Simulation summary

Sc₄AsP₂ (No. 63) / r2SCAN / stiffness coefficient c44 46.8 GPa / stiffness coefficient c55 47.4 GPa / stiffness coefficient c66 69.7 GPa
CaPdGa (No. 57) / r2SCAN / free-carrier plasma energy without interband screening 3.71 eV / minimum unscreened ħω_p over polarizations 2.24 eV / lowest volume plasmon energy E_p 11.70 eV / plasmonic quality factor −ε_1/ε_2 at 633 nm 0.51 / solar absorptance of an opaque sample 38 % / light transmittance τ_v of a 10 nm layer 30 %
KLiAgPS₄ (No. 82) / r2SCAN / electron effective mass 0.79 m_0
ScCo₅Al₄ (No. 123) / r2SCAN / bulk resistivity times mean free path along the axis where the product is largest 25.8 ×10⁻¹⁶ Ω m²
Rb₄CuGe₂O₇ (No. 2) / r2SCAN+U / mean Cu spin moment together with the spin it induces in its surroundings 1 Bohr magnetons
C2HCuN4O2 (P212121) / r2SCAN+rVV10 / energy above the hull (EAH) 504 meV/atom / cohesive energy of the solid 4.68 eV atom⁻¹ / density 2.56 g/cm³
Cr(SO₄)₂Br (No. 12) / r2SCAN+U+rVV10 / average atomic basin volume of chromium from Bader analysis 7.2 Å^3 / average atomic basin volume of sulfur from Bader analysis 3.5 Å^3 / average atomic basin volume of bromine from Bader analysis 35.3 Å^3 / average atomic basin volume of oxygen from Bader analysis 14.4 Å^3
C6H18I6N2Pb (P21/c) / r2SCAN+rVV10 / dE_g/dP -50.8 meV/GPa / computed hydrostatic deformation potential of the gap (dE_g/dlnV) 0.70 eV / computed slope of the minimum direct gap vs. ln(V/V_0) 0.62 eV / modulus of hydrostatic compression 13.8 GPa